Compound, Case, Functional, p-projected spin magnetization within the atom's PAW sphere [electrons]
sapphire (alumina), "Pt substitutional on Al (Pt_Al), charge +2, spin 1/2, about C1 symmetry, nucleus: O with 3 Al at 1.87 to 2.02 Å and 1 Pt at 1.96 Å, 1.96 Å from the atom with the most spin, mean of 2 alike", hybrid DFT (HSE06), 0.030